Simulation summary

Formula; Space group; Method; Lattice thermal conductivity along the most conductive direction at 300 K (BTE, r2SCAN) [W/mK]
ordered Mg₀.₇₅Zn₀.₂₅O; Pm-3m, No. 221; r²SCAN; 23.12